Calculated properties

Q: What does DFT-r2SCAN give for SiN (Pbca)?
A: The rigidity modulus is 107 GPa and the Young's modulus is 266 GPa.

Task: estimate the DFT-r2SCAN result for Sr4La2Bi2Zn3NiTa4O24 (P-1).
Answer: rigidity modulus 60 GPa and Young's modulus 156 GPa

Task: estimate the DFT-PBEsol result for ZrNbNi6 (Cmmm).
Answer: rigidity modulus 90 GPa and Young's modulus 236 GPa

Task: estimate the r2SCAN+U result for CoAsO4 (I4_1md).
Answer: rigidity modulus 126 GPa and Young's modulus 323 GPa

Task: estimate the DFT-r2SCAN result for U4Zr4P7 (R3m).
Answer: rigidity modulus 57 GPa and Young's modulus 144 GPa

Task: estimate the DFT-r2SCAN result for Pd6Cu3Al (P2_1/m).
Answer: rigidity modulus 38 GPa and Young's modulus 106 GPa

Q: What does DFT (LDA) give for Hf6Pd16Si7 (Fm-3m)?
A: The rigidity modulus is 82 GPa and the Young's modulus is 219 GPa.

Q: What does DFT-r2SCAN give for Cs2Ba3W3Re2O20 (I4_1/a)?
A: The rigidity modulus is 15 GPa and the Young's modulus is 41 GPa.

Task: estimate the DFT-r2SCAN result for TiOsIrGa (F-43m).
Answer: rigidity modulus 140 GPa and Young's modulus 356 GPa

Task: estimate the DFT-r2SCAN result for ZrSi2-type HfSi2.
Answer: rigidity modulus 102 GPa and Young's modulus 245 GPa

Q: What does DFT-r2SCAN give for Sr3Ca3RhPd2 (P-62m)?
A: The rigidity modulus is 17 GPa and the Young's modulus is 45 GPa.

Q: What does r2SCAN+rVV10 give for GeTaSe2 (P-6m2)?
A: The rigidity modulus is 31 GPa and the Young's modulus is 82 GPa.

Q: What does DFT-r2SCAN give for CuMn2Te6 (Pbca)?
A: The rigidity modulus is 26 GPa and the Young's modulus is 66 GPa.

Task: estimate the DFT-r2SCAN result for HfZr2TiSi6Se2 (P4mm).
Answer: rigidity modulus 69 GPa and Young's modulus 171 GPa

Q: What does DFT-r2SCAN give for LaGaSn (P3m1)?
A: The rigidity modulus is 41 GPa and the Young's modulus is 100 GPa.

Task: estimate the DFT-r2SCAN result for Zr5CSb3 (P6_3/mcm).
Answer: rigidity modulus 67 GPa and Young's modulus 171 GPa